Calculated properties

With rev-vdW-DF2, we obtain for the (101) surface of NbAl3 (I4/mmm) (outer planes as cut: Al/Al/Nb/Al at depths of 0.0/0.9/1.8/2.6 Å, axes: 3.8 × 3.8 × 8.6 Å) (remark: not checked against measurements) an E_vac − E_F of 4.0 eV. With HSE06 on r²SCAN geometries, we obtain for an O atom (bonded to 3 Ga; 1.55 Å from the defect) at an O vacancy (charge 0; the missing O was bonded to 1 In and 2 Ga; nearest metals Ga at 1.6 Å, Ga at 1.8 Å, In at 2.2 Å, Ga at 3.2 Å and Ga at 3.5 Å) in amorphous In-Ga oxide (In:Ga = 1:2) (remark: such values missed their lab check; a learned potential made the glass) a ¹⁷O quadrupolar coupling constant C_Q of 3.76 MHz. With DFT-r2SCAN, we obtain for an unsupported 1.32-nm-thick nanosheet with (111) faces, made of Rh (Fm3̄m, #225) (6 ML thick) (remark: not checked against measurements; magnetic here, unlike the bulk, perhaps spuriously) an energy per atom relative to the bulk crystal at 0 K of 0.289 eV atom⁻¹ and a (E − E_bulk)/A at 0 K (A the nominal surface area) of 2.21 J m⁻². Calculations on interstitial Al in zinc-blende InP (F-43m) with G0W0@r²SCAN + r²SCAN+rVV10 relaxation energies (remark: a lower state may be missing; not converged with the cell's size; not checked against measurements) yield a (1+/2+) CTL above the VBM of 1.22 eV. Calculations on the elementary step CH₃NC(CH₃)NCH₂* + * → CH₃NC(CH₃)NCH* + H* on RuAl(100) with Al termination with rev-vdW-DF2 yield a C-H bond length in the transition state (breaking bond) of 1.92 Å, a TS imaginary mode frequency with a frozen slab (absolute value) of 587 cm^-1, a net Bader charge on the adsorbate in the activated complex of -1.84 e and a zero-point energy contribution to the forward activation barrier of -0.18 eV. Calculations on a Ga atom (neighbours O at 1.82, 1.83 and 1.85 Å; H at 1.61 Å; nearest metal Ga at 3.18 Å; 1.61 Å from the defect) at an O vacancy holding one H (charge 0; as H on metal; the missing O was bonded to 3 Ga; nearest metals Ga at 1.8 Å, In at 2.0 Å, Ga at 2.7 Å, Ga at 3.3 Å and Ga at 3.4 Å) in amorphous In-Ga mixed oxide with a molar In-to-Ga ratio of 1:1 with LAK on r²SCAN geometries (remark: not checked against measurements; a learned potential made the glass; the isotropic part lacks core polarization; this form is never the stable one in HSE06) yield an isotropic ⁶⁹Ga hyperfine interaction A_iso of 37.7 MHz, a ⁶⁹Ga hyperfine tensor eigenvalue closest to zero of 34.4 MHz, a ⁶⁹Ga HFC tensor principal value of intermediate magnitude of 34.8 MHz and a principal ⁶⁹Ga hyperfine coupling constant of largest magnitude of 43.8 MHz. With DFT-r2SCAN, we obtain for Cr on Cu's site next to a vacancy of Cu in Cu (Fm-3m) (in the lowest form on its migration path) (remark: a rival form or path lies close; the same calculation in PBEsol missed its lab check) an algebraically smallest eigenvalue of P_ij, the elastic dipole tensor (positive if the crystal expands) of -1.4 eV, a P_2, elastic dipole tensor eigenvalue with P_1 ≤ P_2 ≤ P_3 (positive for expansion) of 0.4 eV and a largest principal value of the elastic dipole tensor (positive for lattice expansion) of 1.2 eV. Calculations on MoHCp adsorbed on Mo(111) with r²SCAN+rVV10//rev-vdW-DF2 (remark: the same calculation in rev-vdW-DF2 missed its lab check) yield a formation energy relative to Mo(s), CH₄(g) and H₂(g) of 3.27 eV. Calculations on HCOOH adsorbed on fluorinated wurtzite ZnO(10-10), with 11.9 F per nm² (coverage 0.75 per nm², reacted: split into CHO2 (on Zn) and H (on O), 1 O-H bond opened) with ωB97M-V//r²SCAN+rVV10 (remark: not checked against measurements; the surface is metastable, as it has a lower form; other products may be lower) yield an E_ads for reactive adsorption from the gas phase (negative if exothermic) of -1.37 eV. Calculations on the point defect Fᵢ in InGaZnO₄ (P2/m, #10) (Ga and Zn ordered in rows, charge 0, spin 1/2, about Cs symmetry, nucleus: In with 6 O at 2.16 to 2.25 Å, 5.15 Å from the atom with the most spin) with DFT-HSE06 (remark: the isotropic part lacks core polarization) yield an isotropic part of the ¹¹⁵In hyperfine interaction of -7.87 MHz and an axial component of the ¹¹⁵In hyperfine tensor, (A∥ − a_iso)/2 of 0.09 MHz. With r²SCAN-D4//ωB97X-D3(BJ), we obtain for the gas-phase dissociation Zn(NHMe)2 → Zn(NHMe) + NHMe (remark: not checked against measurements) a D_0 of 3.02 eV. Calculations on gaseous RhI2 (name: rhodium diiodide) with ωB97M-V//ωB97X-D3(BJ) (remark: not checked against measurements; a ground state's spin is unsure) yield an IE_v of 9.04 eV, an adiabatic ionization potential with rearrangement of the cation of 8.59 eV and an electron affinity E(optimized neutral) − E(optimized anion) of 3.72 eV. With B2GP-PLYP-D3(BJ)//ωB97X-D3(BJ), we obtain for the gas-phase dissociative ionization e⁻ + GaBr3(CO) → GaBr3 + CO⁺ + 2 e⁻ (remark: not checked against measurements) a thermochemical threshold E_th(0 K) of 14.32 eV. With HSE06 on r²SCAN+rVV10 geometries, we obtain for a freestanding (100)-oriented antipolar Pbca ZrO₂ thin film with a thickness of 6 cation layers (indices for (a, b, c) = (10.1, 5.3, 5.1) Å, 2 HCl(ads) per 27 Å² on each side) (remark: not checked against measurements; sensitive to the arrangement of H; the k-mesh can miss a band edge) an electron affinity from the bulk CBM, averaged over both surfaces of 4.17 eV. With optB88-vdW//rev-vdW-DF2, we obtain for NO adsorbed on Sc/Si-terminated ScSi(010) (axes c < a < b) (remark: the same calculation in rev-vdW-DF2 missed its lab check on binding energies) a harmonic Gibbs free energy of adsorption at 10 Pa and 200 °C of -2.40 eV, a harmonic Gibbs free energy of adsorption at 10 Pa and 300 °C of -2.15 eV and a harmonic Gibbs free energy of adsorption at 10 Pa and 400 °C of -1.90 eV. Calculations on the band of the O-H stretch of OH bonded to Si (2 modes per cell) at the reacting site before the step O-H* + Si(nPr)Cl3 → O-SiCl3* + C3H8 on alpha-cristobalite SiO₂ (101) surface carrying 4.9 × 10¹⁴ single silanols/cm² (lateral cell size 1.6 nm²) with DFT-PBEsol (remark: not checked against measurements; rough, from few k-points) yield an in-plane infrared intensity I_x + I_y per cell of 800 km/mol. With r²SCAN + Boltzmann transport with a constant mean free path, we obtain for SrRu₄Sb₁₂ (Im3̄, #204) (r2SCAN-optimized geometry) (remark: not checked against measurements) a transverse orbital magnetoresistance Δρ/ρ at Bλ = 100 T nm (averaged over three axes) of 3.8 %, a transverse orbital magnetoresistance Δρ/ρ at Bλ = 1000 T nm (averaged over three axes) of 79 %, a longitudinal orbital magnetoresistance Δρ/ρ at Bℓ = 100 T nm, averaged over three axes of 1.5 % and a longitudinal orbital magnetoresistance Δρ/ρ at Bℓ = 1000 T nm, averaged over three axes of 19 %. Calculations on HF attack in aqueous solution that breaks the Si–Si bond of SiHF-Si on a (100)-type edge of a ten-atom silicon cage passivated with hydrogen (plus 3 explicit H2O, etchant conc. 1 M, proceeding associatively) with PBE0-D3(BJ)/SMD//B3LYP-D4 (remark: this method missed its lab check; B3LYP-D4 and ωB97M-V disagree, so the saddle may be misplaced) yield a ΔG‡(25 °C, largest rise from reactants or any earlier minimum) of 76.7 kJ/mol and a log10 of the Eyring rate constant per bond (s⁻¹) at 25 °C and 1 M etchant of -0.6. Calculations on the reaction Ir(C2H4)(Cp)* → Ir(C2H4)* + (Cp)* on Ir(211) with optB88-vdW//rev-vdW-DF2 (remark: this method puts whole depositions too far uphill) yield a reaction energy with each species adsorbed separately of -0.98 eV. Calculations on wurtzite AlN with 12.5% Sr and 12.5% Zr on the cation sublattice (no applied stress, one SQS realization with cell contents Al₃₆Sr₆Zr₆N₄₈) with r²SCAN+rVV10 yield an average Born dynamical charge of N transverse to the c axis of -2.73 e and a mean Born dynamical charge of N along [0001] or [001] (c axis) of -2.84 e. With ωB97M-V//ωB97X-D3(BJ), we obtain for gas-phase cleavage of Mo(CO)₄(NH₃)⁺ into Mo(CO)₃(NH₃) and CO with charge retention on CO (remark: not checked against measurements; far from the other functionals) an E_diss at 0 K of 8.62 eV. Calculations on the reaction SiH3CH3(g) → SiH3* + CH3* (dissociative adsorption) at two neighbouring top atoms (bare Si and bare Si) on H/Si(111) surface, H-covered everywhere but the reaction site (1.15 nm² slab cell) with RPBE//r²SCAN+rVV10 (remark: r2SCAN+rVV10 missed its lab check on barriers) yield an E_a from the adsorbed state of 1.09 eV, a transition-state energy relative to the separated reactants of 1.13 eV, an activation energy of the reverse reaction of 3.06 eV and an overall energy barrier (largest rise from any state to a later one) of 1.13 eV. With harmonic transition-state theory on optB88-vdW//rev-vdW-DF2, we obtain for the surface reaction C5H5* + O* → cyclo[CCHCHCHCH]* + OH* over Ni(111) (remark: the same calculation in rev-vdW-DF2 missed its lab check on barriers) a common logarithm of the rate constant of the forward reaction in s⁻¹ per site, at 200 °C and unit coverages of -2.4, a common logarithm of the rate constant of the forward reaction in s⁻¹ per site, at 300 °C and unit coverages of 0.3, a common logarithm of the rate constant of the forward reaction in s⁻¹ per site, at 400 °C and unit coverages of 2.2 and a log10 of the reverse rate coefficient in s⁻¹ per surface site at 300 °C, for unit coverages of the reacting species of 7.8. With DFT-HSE06, we obtain for the point defect Cᵢ in β-Ga₂O₃ (spin state with total moment 0 μB for defect charge 0 and 1 μB for defect charge -1, metastable form of the defect at charge 0) (remark: a lower electronic state was found; such energies were too low in their lab check) an optical ionization energy (vertical) for electron detrapping from charge -1 of 2.31 eV.